ordered Mg₀.₅Zn₀.₅S [I-42d]
functional: r2SCAN
magnetization M: 0.00 Bohr magnetons per atom